{"compound": "Ba2IrCuGa6", "space_group": "R-3m, #166", "method": "r2SCAN meta-GGA", "perceptual lightness L*": 80, "a* coordinate in CIELAB color space": -3, "CIELAB b*": 2, "chroma (C*_ab)": 3}
{"compound": "NaTl3Cr2O8", "space_group": "P-3m1, #164", "method": "r2SCAN meta-GGA", "electron mass m* in the basal (ab) plane [mₑ]": 1.7, "electron effective mass along c [mₑ]": 2.9}
{"compound": "neptunite (K0.5NaLi0.5FeTiSi4O12)", "method": "r2SCAN+U", "net spin moment [μ_B/atom]": 0.2}
{"compound": "La2GaSi2", "space_group": "C2/m, #12", "method": "r2SCAN meta-GGA", "plasma frequency ω_p [eV]": 2.37, "rms Fermi velocity ⟨v_F²⟩^(1/2) [×10⁵ m/s]": 4.19, "λ × ρ_0 [×10⁻¹⁶ Ω m²]": 38.5, "minimum unscreened plasma frequency [eV]": 2.18, "highest plasma frequency ω_p in any direction [eV]": 2.55, "ρ_0λ along the best axis [×10⁻¹⁶ Ω m²]": 32.4}
{"compound": "CuAuAl2O4", "space_group": "P-6m2", "method": "r2SCAN shifted to the HSE06 gap", "long-wavelength index of refraction": 2.48, "ε_inf": 6.15, "index of refraction at 589 nm": 2.76, "birefringence Δn at long wavelengths": 0.436, "birefringence (λ = 589 nm)": 0.712, "lowest photon energy with direct absorption coefficient α_dir ≥ 1 μm⁻¹ [eV]": 2.83}
{"compound": "AlUTiO6", "space_group": "P-31c, #163", "method": "r2SCAN+U", "m_h* (ab plane) [mₑ]": 16}
{"compound": "Y3Rh8In", "space_group": "R3m", "method": "r2SCAN meta-GGA", "average QTAIM charge of Y [e]": 1.68, "average QTAIM charge of Rh [e]": -0.69, "average QTAIM charge of In [e]": 0.46}
{"compound": "Ca2PdGa3Al4", "space_group": "P-4m2", "method": "r2SCAN meta-GGA", "imaginary part of the interband dielectric function at 0.5 eV": 36, "imaginary part of the interband dielectric function at 0.75 eV": 32, "imaginary part of the interband dielectric function at 1 eV": 27, "imaginary part of the interband dielectric function at 1.25 eV": 17, "imaginary part of the interband dielectric function at 1.5 eV": 21, "imaginary part of the interband dielectric function at 2 eV": 19}
{"compound": "Cd3In2F8", "space_group": "C2/m", "method": "HSE06 hybrid DFT", "theoretical band-gap energy [eV]": 2.5}
{"compound": "Cu2ZnSiSe4", "space_group": "I-4, #82", "method": "r2SCAN meta-GGA", "⟨V_Bader⟩(Cu) [Å³]": 15.2, "⟨V_Bader⟩(Zn) [Å³]": 14.4, "⟨V_Bader⟩(Si) [Å³]": 9.4, "⟨V_Bader⟩(Se) [Å³]": 28.7}
{"compound": "Mg4RuGa5", "space_group": "I4mm, #107", "system": "99Ru Mössbauer parameters", "method": "r2SCAN meta-GGA", "ruthenium isomer shift referenced to metallic ruthenium [mm/s]": -0.31, "quadrupole coupling eQV_zz at the Ru site [mm/s]": -0.29, "V_zz at the Ru nucleus [×10²¹ V/m²]": -3.68, "EFG asymmetry parameter η at the Ru site": 0.00}
{"compound": "Tm2AlSi2", "space_group": "Immm, #71", "method": "r2SCAN meta-GGA", "absorption cross section per particle volume (C_abs/V) for a small sphere immersed in water, 400 to 700 nm [μm²/μm³]": 12, "absorption cross section per particle volume (C_abs/V) for a small sphere immersed in water, 700 to 1350 nm [μm²/μm³]": 4.9}
{"compound": "CrMn6Ge6", "space_group": "P6/mmm", "method": "r2SCAN meta-GGA", "net spin moment [μ_B/atom]": 0.8}
{"compound": "PbEu2I6", "space_group": "R-3m, #166", "method": "r2SCAN+rVV10 shifted to the HSE06 gap", "long-wavelength index of refraction": 2.04, "ε_inf": 4.15, "index of refraction at 589 nm": 2.13, "birefringence Δn at long wavelengths": 0.065, "birefringence (λ = 589 nm)": 0.096, "lowest photon energy with direct absorption coefficient α_dir ≥ 1 μm⁻¹ [eV]": 2.77}
{"compound": "Mg2In3Sn2", "space_group": "P-1, #2", "method": "r2SCAN meta-GGA", "perceptual lightness L*": 94, "a* coordinate in CIELAB color space": 0.00, "CIELAB b*": -1, "chroma (C*_ab)": 1}
{"compound": "C16H8S4Se4", "space_group": "P-1, #2", "method": "r2SCAN+rVV10", "slope of E_g versus pressure [meV/GPa]": -112, "theoretical band gap volume deformation potential [eV]": 1.15, "theoretical change in the smallest direct energy gap per unit volumetric strain [eV]": 0.87, "bulk modulus B [GPa]": 10.2}
{"compound": "Bi6MnTe10", "space_group": "R-3m, #166", "method": "r2SCAN+rVV10", "closest Mn–Te contact distance [Å]": 2.95, "closest Bi–Te contact distance [Å]": 3.04}
{"compound": "Tl2Mn2SbSe6", "space_group": "C2/m, #12", "method": "r2SCAN+rVV10", "plasma frequency ω_p [eV]": 2.14, "rms Fermi velocity ⟨v_F²⟩^(1/2) [×10⁵ m/s]": 3.42, "λ × ρ_0 [×10⁻¹⁶ Ω m²]": 40.6, "minimum unscreened plasma frequency [eV]": 1.66, "highest plasma frequency ω_p in any direction [eV]": 2.70, "ρ_0λ along the best axis [×10⁻¹⁶ Ω m²]": 28.0}
{"compound": "BaMnMoO6", "space_group": "P312, #149", "method": "r2SCAN+U", "single-crystal elastic constant C11 [GPa]": 211, "single-crystal elastic constant C12 [GPa]": 101, "single-crystal elastic constant C13 [GPa]": 57.3, "single-crystal elastic constant C33 [GPa]": 115, "single-crystal elastic constant C44 [GPa]": 34.1, "single-crystal elastic constant C15 [GPa]": 18.3}
{"compound": "Mg2Al2S5", "space_group": "P-3m1, #164", "method": "r2SCAN+rVV10", "electron effective mass m* [mₑ]": 0.47}
{"compound": "AuSi2As4", "space_group": "I-42m, #121", "method": "r2SCAN meta-GGA", "perceptual lightness L*": 72, "a* coordinate in CIELAB color space": -2, "CIELAB b*": 6, "chroma (C*_ab)": 7}
{"compound": "PbIrCl6", "space_group": "P-1", "method": "r2SCAN+rVV10", "Weiss temperature [K]": 28}
{"compound": "ordered RbSr0.5Ca0.5F3", "space_group": "P21/c, #14", "method": "r2SCAN meta-GGA", "electron effective mass along a direction 9° from [100] [mₑ]": 0.53, "electron effective mass perpendicular to that direction [mₑ]": 0.52}
{"compound": "Nb6MnAl2", "space_group": "P-62m, #189", "method": "r2SCAN meta-GGA", "Nb 4d partial density of states at the Fermi level per eV per Nb atom": 0.78, "Mn 3d partial density of states at the Fermi level per eV per Mn atom": 0.85, "Al 3p partial density of states at the Fermi level per eV per Al atom": 0.24}
{"compound": "Mn2O3F", "space_group": "C2, #5", "method": "r2SCAN+U", "g(E_F) [per eV per atom]": 0.081}
{"compound": "Cs3AgSn2Cl9", "space_group": "P-3m1, #164", "method": "r2SCAN+rVV10", "V_zz at the Ag nucleus [×10²¹ V/m²]": 1.09, "EFG asymmetry parameter η at the Ag site": 0.00, "V_zz at the Sn nucleus [×10²¹ V/m²]": -1.05, "EFG asymmetry parameter η at the Sn site": 0.00}
{"compound": "Zn2P2S6", "space_group": "C2/m", "method": "r2SCAN+rVV10", "single-crystal elastic constant C44 [GPa]": 7.6, "single-crystal elastic constant C55 [GPa]": 7.9, "single-crystal elastic constant C66 [GPa]": 43.1, "single-crystal elastic constant C15 [GPa]": 2.8, "single-crystal elastic constant C25 [GPa]": -3.0, "single-crystal elastic constant C35 [GPa]": -0.2}
{"compound": "La2Ru12As7", "space_group": "P-6", "method": "r2SCAN meta-GGA", "plasma frequency ω_p [eV]": 1.73, "rms Fermi velocity ⟨v_F²⟩^(1/2) [×10⁵ m/s]": 2.04, "λ × ρ_0 [×10⁻¹⁶ Ω m²]": 36.2, "minimum unscreened plasma frequency [eV]": 1.10, "highest plasma frequency ω_p in any direction [eV]": 2.56, "ρ_0λ along the best axis [×10⁻¹⁶ Ω m²]": 17.6}
{"compound": "Mn2ScInO6", "space_group": "R3", "method": "r2SCAN+U", "E_hull [meV atom⁻¹]": 59, "theoretical density [g cm⁻³]": 5.43}
{"compound": "Bi2Sb2Te3Se3", "space_group": "R3m", "method": "r2SCAN+rVV10 shifted to the HSE06 gap", "theoretical absorption onset energy minus bandgap [eV]": 0.20, "lowest photon energy with direct absorption coefficient α_dir ≥ 10 μm⁻¹ [eV]": 1.32, "α_dir(589 nm) [per μm]": 61, "ideal solar cell efficiency for a 0.5 μm thick absorber with direct absorption only [%]": 14.8}
{"compound": "Au2ZnIn2", "space_group": "Pmmn", "method": "r2SCAN meta-GGA", "reflectance trough wavelength [nm]": 490, "reflectivity at the dip wavelength [%]": 66}
{"compound": "Sc5PtIn4", "space_group": "P4/mmm", "method": "r2SCAN meta-GGA", "intensity reflection coefficient at 450 nm [%]": 49, "intensity reflection coefficient at 550 nm [%]": 47, "intensity reflection coefficient at 633 nm [%]": 46, "intensity reflection coefficient at 650 nm [%]": 46}